DFT results

Na3Pd4H9 (R-3m) | r²SCAN | modulus of elasticity in shear 27 GPa | elastic modulus 73 GPa